First-principles data

| formula | space group | theory | result | expt. |
|---|---|---|---|---|
| ordered Sr0.5Ca0.5RuO3 | I-42m | RPBE | net spin moment 0.39 μB/atom | - |
| aluminum | - | PBEsol | density ρ 2.762 g/cm³; average distance from each atom to its closest neighbor 2.842 angstrom; lattice constant a 4.019 angstrom; average of the 12 shortest interatomic distances from the Al site 2.842 angstrom | density = 2.7 g/cm³ (fcc), a = 4.05 Å (298 K, 99.996% purity) |